Calculated properties

Task: estimate the r²SCAN+rVV10 result for LiAlPo2 (P-4m2).
Answer: ΔEf -0.53 eV atom⁻¹

Q: What does DFT-r2SCAN give for Zr2RuPt (Fm-3m)?
A: The ΔEf is -0.77 eV atom⁻¹.